sX-LDA predicts that Sr$_{3}$As$_{2}$(010) in Immm (slab thickness = 8.9 Å) has an ionisation energy of 3.34 eV.
DFT-r2SCAN gives SrIn$_{5}$ in P6/mmm an atomic volume of 27.7 Å³/atom.
DFT-r2SCAN predicts that a neutral missing O atom (VO) in BiNbO$_{4}$ in I4$_{1}$/a (24-site supercell) has a mean outward NN displacement Δr around the defect of -0.090 Å and a maximum host-atom displacement of 0.449 Å.
DFT-PBEsol gives Ti on the In site (TiIn) in NaCl-type InP (1/16 substitution) an energy of substitution of -1.44 eV.
vdW-DF2 predicts that a 2D slab of HgPtCl$_{6}$ in C2/m (number of layers: 3) has an ionisation energy of 6.77 eV.
DFT-PBEsol predicts that a neutral missing Sc atom (VSc) in ScCoH$_{3}$ in Cmcm (40-atom simulation cell, with respect to the elemental phases) has a formation energy E$_{f}$ of 4.65 eV.
DFT-r2SCAN predicts that the (110) surface of RhPt5 in P4/mmm (5.8 Å film) has a surface energy per unit area of 2.15 J/m2.
PET-MAD-S 1.6 (machine-learned potential) predicts that FrNa$_{2}$P(100) in Pmmn (slab thickness = 5.0 Å) has a surface energy per unit area of 0.27 J/m2.